formula; space group; theory; formation energy [eV atom⁻¹]
GeSi4C5; I-4m2; DFT-PBE; -0.13